{"compound": "KB2F7", "space_group": "P1", "method": "r²SCAN", "optical dielectric constant": 1.78}